Computed values

| Compound | Symmetry | System | Functional | Remark | DOS near E$_{F}$ (about ±0.4 eV) [states/eV per atom] |
|---|---|---|---|---|---|
| A15 Nb3Pt | Pm-3n | Ni substituting for Pt, 25% Ni | r2SCAN+rVV10+SOC | doubtful: the average over energy may be far from the value at the Fermi level itself, and can even change the other way | 1.012 |
| Sc4SbTe3 | C2/m | Se substituting for Te (site 1 of 2), 1 in 18 | r²SCAN | - | 0.685 |
| InSb-IV | Cmcm | Pb substituting for In (site 1 of 2), 1 in 12 | MS0 | doubtful | 0.355 |
| Ba2As | Pnma | Sn substituting for As, 1 in 8 | HISS | - | 0.602 |